Computed values

At the phonons alone in r2SCAN, at 300 K level, orthorhombic NbYB4 (space group #55) shows a r2SCAN electron mean free path at 300 K, including any spin-orbit correction of 12.0 nm and a r2SCAN electron-phonon resistivity at 300 K, SOC-corrected where applicable of 44.82 μΩ-cm.
At the the Boltzmann equation for a metal (on r2SCAN's electron-phonon coupling, with PBEsol's spin-orbit correction) level, delta-tungsten monocarbide shows a r2SCAN electron mean free path at 300 K, including any spin-orbit correction of 23.6 nm, a phonon-limited electrical resistivity at 300 K of 15.07 μΩ-cm, an electrical resistivity of a square nanowire 8 nm wide at 300 K (r2SCAN, with any SOC correction) of 44.6 μΩ-cm, a Drude relaxation time at 300 K (r2SCAN, with any spin-orbit correction) of 39.5 fs, a r2SCAN electrical resistivity anisotropy ratio (max/min, including any SOC correction) of 1.07 and a phonon-limited resistivity at 300 K along the most conductive direction (r2SCAN, with any spin-orbit correction) of 14.41 μΩ-cm. As measured, WC (P-6m2) has a resistivity of 19.2 μΩ cm (WC type).
According to the Boltzmann equation for a metal (on r2SCAN's electron-phonon coupling, with PBEsol's spin-orbit correction), monoclinic In5Te6 (space group #12) has a r2SCAN electron mean free path at 300 K, including any spin-orbit correction of 8.0 nm, a r2SCAN electron-phonon resistivity at 300 K, SOC-corrected where applicable of 38.81 μΩ-cm, an electrical resistivity of a square nanowire 8 nm wide at 300 K (r2SCAN, with any SOC correction) of 68.5 μΩ-cm, a Drude relaxation time at 300 K (r2SCAN, with any spin-orbit correction) of 8.5 fs, a ratio of the largest to the smallest principal resistivity of 1.29 and a phonon-limited resistivity along the most conductive direction at 300 K of 33.62 μΩ-cm.
According to phonons alone in r2SCAN, at 300 K, orthorhombic BeZr4B7 (space group #35) has a r2SCAN electron mean free path at 300 K, including any spin-orbit correction of 24.1 nm and a phonon-limited electrical resistivity at 300 K of 7.08 μΩ-cm.